Rb3AmF8 (I4/mmm, No. 139) / DFT (r2SCAN) / hole mass (in the ab plane): 30 m_e / hole mass (along c): 7.3 m_e
C7H6ClNO5 (P-1, No. 2) / r2SCAN+rVV10 / hole mass (at 8° from c): 3.3 m_e / hole mass (at 11° from the normal to the ac plane): 7.9 m_e